According to HSE06, N on S's site next to Se on S's site in 2H-MoS2 (P63/mmc) (2H polytype, at the measured lattice, charge 0, C1 symmetry) has an average distance between the defect N atom and 3 neighboring Mo atoms of 1.994 angstrom.